1. Ag15Cd4O20 (P4/m), (110) surface: r²SCAN (remark: perhaps lowered by a distortion) specific surface energy 0.52 J m-2
2. Ga2C3N6(11-20) surface (R-3c): r²SCAN specific surface energy 0.49 J m-2
3. LiSiB(11-20) surface (P-6m2): r²SCAN specific surface energy 0.99 J m-2
4. SnRhCl5(001) surface (P2_1/c): r²SCAN specific surface energy 0.02 J m-2
5. Ni3Hf3Sb4(111) surface (I-43d), non-spin-polarized: r²SCAN (remark: may be polar) specific surface energy 1.48 J m-2
6. Ni4TlPb4Bi8 (Pm), (101) surface, no spin: r²SCAN specific surface energy 0.12 J m-2
7. Pt5Si3(101) surface (Pbam): r²SCAN specific surface energy 1.17 J m-2
8. Zr3HfLiNaN6(2-1-13) surface (P3_112): GGA-PBEsol specific surface energy 1.35 J m-2
9. ScSr2AsO6(211) surface (Fm-3m): r²SCAN specific surface energy 1.66 J m-2
10. Ag2LiSbS4(110) surface (Pmn2_1): r²SCAN+rVV10 specific surface energy 0.31 J m-2
11. η-Zn2Mg(10-13) surface (P6_3/mmc): r²SCAN specific surface energy 1.00 J m-2
12. Na2Ge2Se5(111) surface (Cmcm): r²SCAN+rVV10 specific surface energy 0.24 J m-2
13. TbIr2P (P21/c), (011) surface: r²SCAN specific surface energy 1.61 J m-2
14. SnGeP4N8(011) surface (Pc): r²SCAN+rVV10 specific surface energy 1.22 J m-2
15. BiSn2Pt2NiZr2Lu(010) surface (C222_1), non-spin-polarized: r²SCAN specific surface energy 1.58 J m-2
16. MoW2Ta(110) surface (Fm-3m): r²SCAN specific surface energy 3.26 J m-2
17. Hf5MoN6 (C2/m), (131) surface: r²SCAN specific surface energy 1.53 J m-2
18. Ga3Ni3Ge(0001) surface (R-3m), non-spin-polarized: r²SCAN specific surface energy 0.53 J m-2
19. Ti7WCu8P12 (Pm), (10-1) surface: r²SCAN specific surface energy 1.19 J m-2
20. ditantalum carbide(10-10) surface (P6_3mc): GGA-PBEsol specific surface energy 3.07 J m-2
21. chalcopyrite zinc germanium diphosphide(211) surface: r²SCAN specific surface energy 0.97 J m-2
22. ZnCdBi2O4Cl2(100) surface (Pm): r²SCAN+D4 specific surface energy 0.38 J m-2
23. In2ScTl3Se6(001) surface (C2/m): r²SCAN+rVV10 specific surface energy 0.33 J m-2
24. Mo5As4 (I4/m), (110) surface: r²SCAN specific surface energy 1.05 J m-2
25. stannite CZGeS(102) surface (I-42m): r²SCAN specific surface energy 0.57 J m-2
26. vanadium(IV) sulfide(0001) surface (P-3m1): rev-vdW-DF2 specific surface energy 0.22 J m-2
27. Cs2Sr3Ti4O13H2(100) surface (Fmm2): r²SCAN+rVV10 specific surface energy 0.15 J m-2
28. Pb4GaInCu2(100) surface (Ima2): r²SCAN specific surface energy 0.27 J m-2
29. FeVSb(331) surface (F-43m): r²SCAN+rVV10 specific surface energy 1.89 J m-2
30. Co3Si (Pmmm), (001) surface: r²SCAN specific surface energy 1.94 J m-2
31. Mg34SiTe36(111) surface (Pm): r²SCAN+rVV10 specific surface energy 0.51 J m-2
32. Nb2TaB4(121) surface (Immm): r²SCAN specific surface energy 2.76 J m-2